Computed values

[HSE06-D3(BJ)//r2SCAN+rVV10] H-covered AlN(000-1), neutral As atom on N's site, H on three top atoms in four, 1.00 nm² cell (remark: includes a rearrangement of the surface; its k-points omit Γ, so the gap may be too wide): calculated gap of the thin slab with its surface states (with As in the top atomic layer (a covered site)) = 3.98 eV, highest occupied level of the slab (with As in the top atomic layer (a covered site), relative to vacuum) = -4.92 eV, lowest unoccupied level of the slab (with As in the top atomic layer (a covered site), relative to vacuum) = -0.93 eV, calculated gap of the thin slab with its surface states (with As in the top atomic layer (a threefold site)) = 4.16 eV, highest occupied level of the slab (with As in the top atomic layer (a threefold site), relative to vacuum) = -5.04 eV, lowest unoccupied level of the slab (with As in the top atomic layer (a threefold site), relative to vacuum) = -0.88 eV
[RPBE//r2SCAN+rVV10] bare surface of noncrystalline Al2O3, etch step ClF3(g) → ClF2 (on 1 Al and 1 O) + F (on 1 Al) (ClF3 breaking its Cl-F bond), 1.11 nm² cell (remark: not checked against measurements; one patch of a glass that a learned potential made): ΔE_ads prior to reaction (< 0 when bound) = -0.14 eV